First-principles data

According to TASK on r²SCAN geometries, silicon (space group Fd-3m) substitutionally doped with cadmium to 7.7×10²⁰ atoms/cm³ (1.56 atomic percent) (periodic dopants in the neutral charge state, lattice vectors of the r2SCAN-relaxed undoped host, spin-orbit effects omitted) (remark: not checked against measurements; its carriers are neither clearly free nor bound; the valence band edge is ill-defined) has a minority-spin VB edge shift (doped − undoped), lowest split level of -0.449 eV, a minority-spin spectral weight carried by the lowest level arising from the splitting of the valence band maximum (VBM) of 42 %, a ΔE on doping, 2nd-lowest split VBM level (minority spin) of 0.538 eV and a spectral weight of the second-lowest minority-spin level derived from the valence-band edge of 56 %.